{"compound": "germanium monoselenide", "system": "two-dimensional crystal, +0.8% uniaxial strain in its plane, at right angles to a shortest lattice vector", "method": "PBE", "remark": "doubtful: the k-points may have missed a band edge, or a crossing of bands", "mean electron mass [m_e]": 0.31}
{"compound": "tetragonal magnesium metatitanate", "space_group": "P4mm", "method": "PBE+U", "mean electron mass [m_e]": 0.52}
{"compound": "tetragonal LaLuAl2O6", "space_group": "I-42m", "system": "+2% biaxial strain in the (001) plane", "method": "PBE", "mean electron mass [m_e]": 0.78}
{"compound": "monoclinic InGa3O6", "space_group": "Cm", "system": "+4.5% biaxial strain in the (001) plane", "method": "PBE", "mean electron mass [m_e]": 0.18}